According to r2SCAN, of the electrons alone, at long wavelengths, barium tellurite (R3m) has an index of refraction of 2.180 and a Δn of 0.148. According to HSE06, of the electrons alone, at long wavelengths, cubic zirconium pyrovanadate (Pa-3) has an index of refraction of 1.877 and a Δn of 0.000. According to r2SCAN, of the electrons alone, at long wavelengths, calcium perrhenate (P-3m1) has an index of refraction of 1.587 and a Δn of 0.034. At the r2SCAN, of the electrons alone, at long wavelengths level, N2Nd2S2Ti (I4/mmm) shows an index of refraction of 3.226 and a Δn of 0.426. At the r2SCAN, of the electrons alone, at long wavelengths level, RbHClF (Pmn21) shows an index of refraction of 1.446 and a Δn of 0.028. At the PBEsol, of the electrons alone, at long wavelengths level, trisodium borate (Cmc2_1) shows an index of refraction of 1.583 and a Δn of 0.081. According to r2SCAN, of the electrons alone, BrI3RbTl (I4mm) has an index of refraction of 2.155. According to r2SCAN, of the electrons alone, at long wavelengths, LiYRuH6 (F-43m) has an index of refraction of 2.261 and a Δn of 0.000. At the r2SCAN, of the electrons alone, at long wavelengths level, NbO4Rb3 (Pmn2_1) shows an index of refraction of 1.572 and a Δn of 0.013. According to r2SCAN, of the electrons alone, at long wavelengths, potassium tetraperoxoniobate(V) (I-42m) has an index of refraction of 1.632 and a Δn of 0.005. At the r2SCAN, of the electrons alone, at long wavelengths level, F7K3Zn2 (I4/mmm) shows an index of refraction of 1.471 and a Δn of 0.007. At the r2SCAN, of the electrons alone, at long wavelengths level, F20GaLu3Zr2 (C2) shows an index of refraction of 1.487 and a Δn of 0.008.